Simulation summary

compound	symmetry	case	theory	remark	result
amorphous oxide with a metal composition of In:Ga:Zn = 1:2:1	-	O atom (of a hydroxyl; neighbours Ga at 1.89 Å (which has 4 O), Ga at 1.99 Å (5 O); H at 0.980 Å; 0.98 Å from the defect) at interstitial H (charge -1; as a hydroxyl; nearest metals Ga at 2.4 Å, Ga at 2.4 Å, In at 2.8 Å, Ga at 2.9 Å and Ga at 3.0 Å)	r²SCAN	such values missed their lab check; a learned potential made the glass; it may ionize in a larger cell; metals trap two of the electrons, and in HSE06 such forms are almost never as stable as charge +1; includes a lasting rearrangement of the glass	electric quadrupole coupling constant C_Q of the O-17 nucleus 8.15 MHz; ηQ 0.40
Ta–N bond breaking by OH⁻(aq) in the TaO(OH)2-NHTaO(OH)2 cluster model of an oxidized Ta nitride surface	-	hydrolysis in 1 M etchant with 3 extra explicit solvent waters	ωB97M-V/C-PCM//B3LYP-D4	this method missed its lab check; includes the metal's uptake of water; the metal may hold too few waters; forms with a further bridge, which can be much lower, were left out	reactant-complex free energy at 25 °C, referenced to the free reactants -223.7 kJ mol⁻¹; Gibbs energy of activation Δ‡G from separated reactants (tantalum–nitrogen bond cleavage, T = 25 °C) -183.5 kJ mol⁻¹; G(product complex) − G(separated reactants) at 25 °C -255.8 kJ mol⁻¹
gas-phase dissociative ionization e⁻ + Se(OH)(OtBu) → Se(OH) + OtBu⁺ (rearranged) + 2 e⁻	-	-	B2GP-PLYP-D3(BJ)//ωB97X-D3(BJ)	not checked against measurements	thermochemical threshold at 0 K 8.35 eV
Lu2Ni2In	Cmmm	in the setting with a < b	GGA-PBEsol	not checked against measurements	spin-summed Fermi surface area 23.3 Å⁻²; Fermi velocity averaged over the Fermi surface 5.81 ×10⁵ m/s; DOS at EF 0.500 states/(eV atom)